First-principles data

Task: estimate the DFT (PBEsol) result for a neutral Si vacancy (V_Si) in Mg2Pd3Si in R-3m (24-atom supercell, referenced to the pure elements).
Answer: formation energy 2.67 eV

Task: estimate the r2SCAN+rVV10 result for a neutral Ti vacancy (V_Ti) in TiCuAl in P-6m2 (36-atom supercell, referenced to the pure elements).
Answer: formation energy 2.85 eV

Q: What does HSE06+D3(BJ) give for a neutral W vacancy (V_W) (next to 3 S and 3 Se) in TaW3S3Se5 in P3m1 (36-atom supercell, referenced to the pure elements) (remark: doubtful: it includes the strain energy of another functional's geometry)?
A: The formation energy is 6.20 eV.

Q: What does DFT (PBEsol) give for a neutral Se vacancy (V_Se) (site 2 of 4) in BaGe3Se4 in Pm (32-atom supercell, referenced to the pure elements)?
A: The formation energy is 2.21 eV.